Crystal & System & Method & Remark & Result \\
\hline
amorphous InGaZnO$_4$ with a low mass density of 5.24 g cm⁻³ & O atom (bonded to 1 In, 1 Ga and 1 Zn; 2.94 Å from the defect) at an O vacancy (charge +2; the missing O was bonded to 1 In and 2 Ga; nearest metals Ga at 1.9 Å, Ga at 2.0 Å, In at 2.6 Å, In at 3.0 Å and Zn at 3.5 Å) & r²SCAN & such values missed their lab check; a learned potential made the glass & ¹⁷O quadrupole coupling constant (C_Q) 6.17 MHz; quadrupolar asymmetry 0.31 \\
P2O5-SiO2 glass with an atomic ratio Si:P of 8:1 (model composition Si$_{32}$P$_4$O$_{74}$) & reaction P-O + NH3 → P-NH2 + H-O of one molecule with one P-O bond, single reaction site picked for a low TS: breaking bond 1.59 Å, first shell of attacked P 4 O, first shell of leaving O 2 P, angle at leaving atom 132° & PBE0-D3(BJ) on r2SCAN+rVV10 geometries & barely checked against measurements; the glass is a bond-switching model; probably about 0.2 eV too low, to judge by coupled cluster on molecules; the highest of 2 saddles; a higher saddle may lie on the way & transition-state energy relative to the gas-phase molecule and pristine glass 1.11 eV; E$_{TS}$ − E(lowest state of the molecule beside the bond) 1.42 eV \\